DFT results

Formula  Space group  System  Theory  Remark  Result  experimental value
CuAl3  C2/m  -  r²SCAN  -  bulk elastic modulus 105 GPa  -
ZrTiO4  P-4m2  -  GGA-PBE  -  volume per atom 10.9 Å³/atom  -
MnFeNiAl  F-43m  -  MACE-MPA-0 (machine-learned potential)  -  modulus of rigidity (Hill average) 77.97 GPa; polycrystalline Young's modulus (Hill) 200.7 GPa; stiffness matrix element C11 199.7 GPa; stiffness matrix element C12 135.9 GPa; stiffness matrix element C44 139.7 GPa; νH 0.287  -
Ni2AgCu3  Pm  (001) in-plane biaxial strain of -1.2%  LDA  -  DOS within ~0.2 eV of EF 0.583 states/eV per atom; E_strained − E_unstrained 4.027 meV/atom; avg. in-plane stress (+ = tension) -4.625 GPa  -
TiTaNbN3  Imm2  +0.5% uniaxial strain along [010]  GGA-PBEsol  -  calculated band gap 0.00 eV  -
Ba2La2Mn4O11  Cmmm  -  PBE+U  -  net magnetic moment μ 0.84 Bohr magnetons per atom  -
MgHgZnS3  P3m1  -1.6% biaxial strain in the (0001) plane  LDA  -  E_strained − E_unstrained 4.047 meV/atom; avg. in-plane stress (+ = tension) -1.768 GPa  -
CoNi4Si10  Immm  -  PET-OMat-S (machine-learned potential)  -  lowest q = 0 optical phonon frequency ν_opt (minus sign if imaginary) 86.31 cm⁻¹  -
NaHgB2C2  P-3m1  -  rVV10  -  volume per atom 11.8 Å³/atom  -
aluminum niobate  P-4m2  -  GGA-PBEsol  doubtful  conduction-band effective mass 0.70 m_0  -
In7N2P3As2  Cm  (010) in-plane biaxial strain of -1%  GGA-PBEsol  -  d_max from As to its first coordination shell 2.622 Å; strain perpendicular to the (010) plane 0.791 %  -
Y2O3  R-3c  -  GGA-PBEsol  -  formation energy from the elements -3.65 eV per atom  Y2O3 (C-type, Ia-3): formation enthalpy -1905 kJ/mol
K6ZnS4  P63mc  -1.5% uniaxial strain parallel to [11-20]  GGA-PBE  -  conduction-band effective mass 0.35 m_0  -
MnFe2Ga  I4/mmm  -  GGA-PBEsol  -  volume per atom 11.0 Å³/atom  -
LaIrGe3  I4mm  (001) in-plane biaxial strain of +2%  GGA-PBEsol  -  DOS within ~0.2 eV of EF 0.336 states/eV per atom; E_strained − E_unstrained 8.772 meV/atom; avg. in-plane stress (+ = tension) 3.546 GPa  -
Zn2ZrTiO6  C2/m  +2% biaxial strain in the (001) plane  GGA-PBE  -  E_strained − E_unstrained 6.849 meV/atom; avg. in-plane stress (+ = tension) 4.222 GPa  -